Computed values

[WC] In₂SnSe (110) surface (I4̄2d), 6.7-Å-thick slab: ionization potential (IP) = 4.33 eV
[MS-B86bl] YRhPt (Imma): D(E) averaged from about 0.4 eV below to about 0.4 eV above E_F = 0.738 states/eV per atom
[HSE06] Sc₂Zr₃Zn₂ (112̄0) surface (R3m), 9.5-Å-thick slab (remark: doubtful: the average over energy may be far from the value at the Fermi level itself, and can even change the other way): D(E) averaged from about 0.2 eV below to about 0.2 eV above E_F = 0.673 states/eV per atom
[PET-MAD-S 1.6 (machine-learned potential)] HfTiCu₂Ge₄ (P4mm), Ti-site Zr, 1 out of 4: energy of substitution = -0.65 eV
[r2SCAN] Ni₄AgAl₅ (P4/mmm): D(E) averaged from about 0.4 eV below to about 0.4 eV above E_F = 0.345 states/eV per atom
[r2SCAN+D4] Cd₃HgSeTe₃ (P1), Te-site Sb (site 1 of 3), 1 out of 12: calculated widest band gap in the vicinity of the Fermi level = 0.254 eV, calculated HOMO-LUMO gap = 0.000 eV
[r2SCAN-L] SrRh4P3 (P4/mmm), neutral Rh vacancy, 32-atom cell: D(E) averaged from about 0.4 eV below to about 0.4 eV above E_F = 0.438 states/eV per atom
[r2SCAN] Ag₇Cu₂ (100) surface (C2/m), 13.0-Å-thick slab: average nearest-neighbor distance ⟨d_NN⟩ = 2.687 Å, distance between the top and bottom atomic planes of the slab = 11.72 Å, minimum interatomic distance = 2.497 Å
[PBEsol] Ru2Co2NiSi10 (C2/m): average volume per atom = 13.4 A^3/atom
[PBEsol] La₄Ge₂As (I4̄2d), As-site Sb, 1 out of 4: D(E) averaged from about 0.4 eV below to about 0.4 eV above E_F = 0.707 states/eV per atom
[MACE-MPA-0 (machine-learned potential)] Zr₃PdPtNiAl₃ (P6̄): ΔH_f = -0.83 eV per atom
[TM] Ge₄Si₁₁C (Pm): D(E) averaged from about 0.4 eV below to about 0.4 eV above E_F = 0.073 states/eV per atom
[rev-vdW-DF2] Al2GaP2As (Imm2): calculated E_g = 1.48 eV
[HISS] YSi (P2₁/m): D(E) averaged from about 0.4 eV below to about 0.4 eV above E_F = 0.403 states/eV per atom
[r2SCAN] TiCo₄Au (F4̄3m) (remark: doubtful): lattice parameter a = 6.729 Å
[PET-MAD-S 1.6+D3(BJ) (machine-learned potential)] Hf3Ti2S10 (C2/m), sheet, 1 layer: ΔH_f = -1.68 eV per atom
[LDA] Ba3LaO4 (Pmn21) (remark: doubtful: it includes the strain energy of another functional's geometry): ΔH_f = -2.81 eV per atom
[PBEsol] ordered Ga₀.₇₅Al₀.₂₅P (I2₁2₁2₁), neutral P vacancy (next to 4 Ga), pure-element reservoirs, 32-atom supercell: formation enthalpy = 3.40 eV
[r2SCAN] KAgCl3 (C2/c): G_VRH = 7.11 GPa, Hill Young's modulus E_H = 18.63 GPa, Poisson's ratio ν_H in the Hill approximation = 0.309, v_L (polycrystal) = 2.916 km s⁻¹, S-wave velocity of the polycrystalline material = 1.533 km s⁻¹, θ_D from elastic constants = 168.5 K
[MACE-MPA-0 (machine-learned potential)] ScZrTi₂P₂ (100) surface (I4mm), 7.3-Å-thick slab: E_surf = 1.76 J/m2
[PET-MAD-S 1.6 (machine-learned potential)] Y₄Rh₂Au (101̄1) surface (R3̄m), 8.2-Å-thick slab: E_surf = 1.01 J/m2
[r2SCAN] La₅Ir₂Sn (Fmmm), Sn-site Pb, 1 out of 4: lattice parameter a = 11.51 Å, unit-cell parameter b = 11.51 Å, cell length c = 14.19 Å, average distance from the dopant site to its 10 nearest neighbors = 3.508 Å, change in cell volume per atom = 0.294 %
[HSE06] HfMoSb (I4/mmm): ΔH_f = -0.42 eV per atom
[HSE06] Zr₅Ru (100) surface (C2/m), 15.4-Å-thick slab (remark: doubtful: it includes the strain energy of another functional's geometry): E_surf = 1.61 J/m2